Computed values

* Au(100) (Fm-3m)/NaF(100) (Fm-3m): r²SCAN+rVV10 (remark: this method failed a lab check: work of separation) interface separation energy 0.403 J/m²
* YSi(111) (Cmcm)/AlN(10-10) (P6_3mc): r²SCAN+rVV10 (remark: this method failed a lab check: work of separation) interface separation energy 1.85 J/m²